Calculated properties

[r²SCAN+rVV10] m-HfO2 (-101) slab in vacuum (P21/c, 8 cation layers), with 1 H2O taken up on each face per 35 Å² cell (remark: not checked against measurements): E − E_ref (ref.: bulk monoclinic P21/c with isolated H2O at 0 K) = 254.3 meV per cation